Interstitial H in NaCa2Nd5Al4O16 (Pmm2) was studied in the study of a defect in HSE06 (with r2SCAN's lattice and size correction) (remark: 4f levels left out), where its depth of the hydrogen interstitial donor level below the conduction band edge, from HSE06 equals 1.06 eV, its acceptor transition level of the defect above the valence band maximum (HSE06) equals 3.04 eV, its HSE06 ionization energy of the deepest defect level, measured from the nearer band edge equals 1.06 eV and its HSE06 defect formation energy of interstitial hydrogen in the +1 charge state (Fermi level at the VBM, H$_2$ gas reservoir) equals -1.21 eV.

Interstitial hydrogen in Ge$_{12}$O$_3$N$_{14}$ (Cm, no. 8) was studied in the study of a defect in HSE06 (with r2SCAN+rVV10's lattice and size correction), where its depth of the hydrogen interstitial donor level below the conduction band edge, from HSE06 equals 0.95 eV, its acceptor transition level of the defect above the valence band maximum (HSE06) equals 2.87 eV, its HSE06 ionization energy of the deepest defect level, measured from the nearer band edge equals 0.95 eV and its HSE06 defect formation energy of interstitial hydrogen in the +1 charge state (Fermi level at the VBM, H$_2$ gas reservoir) equals -1.29 eV.